Computed values

We ran r2SCAN meta-GGA on a neutral Sr vacancy in BaSr2Ti3O9 (space group P4/mmm) (30-atom cell) (remark: doubtful: the cell's symmetry or starting geometry may have kept it from a lower structure) and found that its largest local magnetic moment (spin contribution) is 0.168 μB.
When In substituting for Ge (site 2 of 3) in Si3Ge3N8 (space group Pm) (1 in 6) is calculated with HSE06 hybrid DFT (remark: doubtful), the net spin magnetisation per cell is 0.997 μB and the largest local magnetic moment (spin contribution) is 0.296 μB.
We ran rev-vdW-DF2 on a sheet of BN (space group P-6m2) (5 layers) and found that its E_vac − E_VBM is 5.95 eV.
When the (100) face of PbS2 (lead(IV) sulfide) (space group I4/mcm, no. 140) (9.1 Å thick layer) is calculated with DFT (PBE) (remark: doubtful: the gap is so narrow that the bands may be crossed or inverted), the calculated minimum direct band gap is 0.516 eV.
When TiAl4 (space group Immm) is calculated with DFT (PBE), the lattice parameter a is 2.999 Å, the unit cell dimension b is 3.904 Å, the lattice parameter c is 14.04 Å, the mass per unit volume is 3.148 g/cm3, the average nearest-neighbor distance is 2.754 Å and the shortest nearest-neighbor distance is 2.735 Å.
We ran GFN1-xTB (tight binding) on a neutral missing S atom (next to 3 Mo) in TiMoS4 (space group P-6m2, no. 187) (supercell of 24 atoms) (remark: doubtful: it relaxed to a cell whose proportions differ from the given one's by over 8%) and found that its DOS within ~0.4 eV of EF is 0.479 states/eV per atom.
We ran SevenNet-l3i5 (machine-learned potential) on a Bi substitutional on Se (site 4 of 4) in ordered In0.25Ga0.75Se (space group P3m1, no. 156) (1 in every 16 substituted) (remark: doubtful: it includes the strain energy of another functional's geometry) and found that its substitution energy E_sub is 1.74 eV.
When neutral W on the S site (site 1 of 3) in ordered WS1.5Se0.5 (space group P3m1, no. 156) (supercell of 24 atoms) is calculated with HSE06 hybrid DFT, the net spin magnetisation per cell is 2 μB and the largest local magnetic moment (spin contribution) is 1.817 μB.
When a (010) surface slab of Ca2AgSi (thickness ≈ 8 Å, indices referred to the ordered cell) is calculated with DFT-LDA, the DOS within ~0.2 eV of EF is 0.595 states/eV per atom.
When the (110) surface of SnS (space group Pnma) (9.4 Å film) is calculated with WC (remark: doubtful), the electron affinity χ is 4.27 eV. Measurements on SnS (Pnma) find an electron affinity of 3.65 eV (single crystal, 300 K, XPS and IPES).
When neutral Se on the Ge site in ordered Sn0.5Ge0.5Se2 (space group P-3m1, no. 164) (24-site supercell, all Δμ = 0 relative to the elemental phases) is calculated with PBE+D3(BJ), the E_form is 0.72 eV.
We ran DFT-LDA on the (111) face of PtS2 (platinum disulfide) (space group Pa-3, no. 205) (10.1 Å thick layer) and found that its electron affinity χ is 6.08 eV.